Simulation summary

crystal, case, functional, remark, ⁶⁷Zn NQCC (C_Q) [MHz], η (EFG)
low-density amorphous structure of InGaZnO4 at 4.75 grams per cubic centimetre, "Zn atom (neighbours O at 1.89, 1.95, 2.00 and 2.01 Å; nearest metal Zn at 2.97 Å; 3.65 Å from the defect) at an O vacancy (charge +2; the missing O was bonded to 1 In, 1 Ga and 1 Zn; nearest metals Zn at 1.7 Å, In at 2.3 Å, Ga at 2.3 Å, Ga at 3.3 Å and Zn at 3.5 Å)", HSE06 on r2SCAN geometries, such values missed their lab check; a learned potential made the glass, -15.3, 0.59